Computed values

According to B2GP-PLYP-D3(BJ)//ωB97X-D3(BJ), the gas-phase dissociative electron attachment e⁻ + SnH2(NCMe) → SnH(NCMe) + H⁻ (NCMe: acetonitrile) (remark: not checked against measurements) has a thermodynamic threshold energy at 0 K of 2.11 eV.
According to DFT (r2SCAN), a Ti atom (bonded to 1 O at 1.94 Å, 1 C at 2.09 Å and 4 Al at 2.75 to 3.05 Å; in the electrode's outer plane) in a stack of monoclinic HfO2(001) between Ti3AlC(001) electrodes (remark: one small model of the interface; the stack's own moments are left out) has a titanium net charge from Bader partitioning of the ground-state density of 1.19 e.
According to HSE06 on r²SCAN geometries, an O atom (bonded to 1 In, 1 Ga and 1 Zn; to 2 In and 1 Ga without the defect; 2.87 Å from the defect) at an O vacancy holding one H (charge -1; as H on metal; the missing O was bonded to 2 In and 1 Zn; nearest metals Zn at 1.8 Å, In at 2.3 Å, In at 2.3 Å, Ga at 3.2 Å and Ga at 3.7 Å) in InGaZnO₄ (amorphous, low density, 4.75 g/cm³) (remark: such values missed their lab check; a learned potential made the glass; metals trap two of the electrons, and in HSE06 such forms are almost never as stable as charge +1; the sign means little, as η is near 1) has a ¹⁷O QCC (C_Q) of 5.24 MHz.
At the r²SCAN+rVV10 with HSE06 band edges level, C at the Se position (CSe) in arsenic selenide (As₂Se₃) in C2/m (4i Wyckoff site, 3 As neighbours, mean distance 2.64 Å) (remark: this method missed its lab check) shows a trap level E_t − E_v (0/−2) of 0.27 eV, a trap depth E_c − E_t (0/−2) of 0.79 eV, a trap level E_t − E_v (−2/−4) of 0.61 eV and a trap depth E_c − E_t (−2/−4) of 0.45 eV.
According to r²SCAN+rVV10, tetrakis(dimethylamido)hafnium adsorbed on a full inhibitor layer of acetic acid (bound by AcOH + OH* → C2H3O2* + H2O; 5.6 per nm²) on Cu2O(100) with 5.6 bridging OH per nm² (a model of copper's native oxide) (1.43 nm² cell) (remark: not checked against measurements) has an adsorption energy for molecular (undissociated) adsorption, negative if favourable of -0.59 eV.
According to HSE06-D3(BJ)//r²SCAN+rVV10, the etch step (*Si)2SiF2 + HCl(g) → (*Si)SiClF2 + *SiH (HCl breaking the Si-Si back bond; once the site has reacted with 1 F2) on slab of Si(111) whose top-layer atoms are each capped with one F (A_cell = 1.15 nm²) (remark: not checked against measurements; an adsorbed atom starts beneath the surface) has an energy change on adsorption of the intact reactant (negative if bound) of -0.16 eV.
At the r²SCAN+rVV10//rev-vdW-DF2 level, the reaction Ru(tmm)(CO)3(g) + 11 O3(g) → Ru(s) + 4 CO2(g) + 3 CO(g) + 11 O2(g) + 3 H2O(g) (tmm: trimethylenemethane) (remark: this method missed its lab check, putting depositions too far uphill) shows a reaction energy (electronic) of -40.21 eV, a Gibbs reaction energy at 200 °C, all gases at 1 bar each of -46.37 eV, a Gibbs reaction energy at 300 °C, all gases at 1 bar each of -47.66 eV and a Gibbs reaction energy at 400 °C, all gases at 1 bar each of -48.93 eV.
According to rev-vdW-DF2, gaseous Pr2B12C12H72N6, the dimer of Pr(C2H12B2N)3 (C2H12B2N has SMILES [BH3-][N+]([BH3-])(C)C) (from the crystal with space group P21/c, 4 formula units per primitive cell) has a total dipole moment μ_tot of 0.68 D.
According to B2GP-PLYP-D3(BJ)//ωB97X-D3(BJ), Si⁻ formation from gaseous Si(SiH₃) by electron attachment with loss of neutral SiH₃ (remark: not checked against measurements) has a thermodynamic threshold energy at 0 K of 1.20 eV.
At the r²SCAN+rVV10 level, the etch step (*N)2SiF2 + HF(g) → (*N)SiF3 + *NH (HF breaking the Si-N back bond; once the site has reacted with 1 HF) on amorphous Si3N4 with 4.3 NH2 and 4.3 NH per nm² (at the Si that starts bonded to F at 1.59, F at 1.61, N at 1.73 and N at 1.75 Å, whose 1.73 Å bond breaks, 1.16 nm² cell) (remark: not checked against measurements; one patch of a glass that a learned potential made; one site of one small amorphous model; other bonds change too; the surface is metastable, as it has a lower form) shows an energy of reaction from isolated reactants to product at the most favorable site sampled of -1.43 eV.
At the DFT (r2SCAN) level, C migration by the vacancy mechanism in HfO2 in Pca21 (path: the lowest for long-range travel along one line, on O's site, paired with a vacancy of O, charge 0) (remark: a rival form or path lies close; not checked against measurements) shows a migration energy E_m at ΔV/V_0 = -1.5% (hydrostatic) of 1.597 eV, a migration energy E_m at ΔV/V_0 = +1.5% (hydrostatic) of 1.393 eV, an activation energy for migration under -2% biaxial strain in the (001) plane of 1.875 eV, an activation energy for migration under +2% biaxial strain in the (001) plane of 1.091 eV, an E_m under [100] uniaxial stress at -1% strain of 1.578 eV and an E_m under [100] uniaxial stress at +1% strain of 1.403 eV.
At the ωB97M-V//r²SCAN+rVV10 level, tetrakis(dimethylamido)titanium adsorbed on methylated amorphous SiO2 (a model of SiOCH), with 2.8 Si-CH3 and 1.4 OH per nm² (1.45 nm² cell) (remark: not checked against measurements; one patch of a glass that a learned potential made; the slab may have a lower form) shows an adsorption energy for molecular (undissociated) adsorption, negative if favourable of -0.95 eV.
According to CCSD(T)//ωB97X-D3(BJ), gaseous CF2=C=CF2 (name: tetrafluoroallene) has a vertical ionisation energy (VIE) of 11.24 eV, an adiabatic ionization energy (AIE) of 10.22 eV and an adiabatic EA of 0.51 eV.
According to DFT (r2SCAN), C at a vacancy trap on the Si sublattice of ruthenium monosilicide (RuSi) in Pm-3m (C adjacent to 1 Si and 4 Ru) has a closest C-Si contact of 1.81 angstrom, a closest C-Ru contact of 2.09 angstrom and a d(C–V_Si) with the vacancy at the nearest ideal Si site of 1.46 angstrom.
At the ωB97M(2)//PBE0-D3(BJ) level, the gas-phase reaction SCl2 → SCl + Cl (remark: not checked against measurements) shows a bond dissociation enthalpy, ΔH_298 of 250.5 kJ/mol.
According to DFT (LDA), 4L-WS₂ with an AbA–BcB–CaC–AbA stacking sequence (registry given bottom first, anions in caps, symmetric dual-gate FET doping, electronic T = 300 K, frozen ions) (remark: not checked against measurements) has a share of the conduction electrons in layer 3 from the bottom at n_2D = 1×10¹³ cm⁻² of 0.22, a share of the conduction electrons in layer 4 from the bottom at n_2D = 1×10¹³ cm⁻² of 0.07, a share of the conduction electrons in layer 1 from the bottom at n_2D = 3×10¹³ cm⁻² of 0.33, a share of the conduction electrons in layer 2 from the bottom at n_2D = 3×10¹³ cm⁻² of 0.32, a share of the conduction electrons in layer 3 from the bottom at n_2D = 3×10¹³ cm⁻² of 0.23 and a share of the conduction electrons in layer 4 from the bottom at n_2D = 3×10¹³ cm⁻² of 0.12.